formula & space group & method & remark & mean density of states in a window of roughly ±0.2 eV centred on E$_F$ [states/eV per atom] & average Fermi velocity [10⁵ m/s] & spin polarization around the Fermi energy [%] & highest spin magnetic moment among all atomic sites [Bohr magnetons] \\
\hline
Mn2RhPd & P4/mmm & PBE & not the ground state & 0.551 & 3.724 & 43.50 & 3.812 \\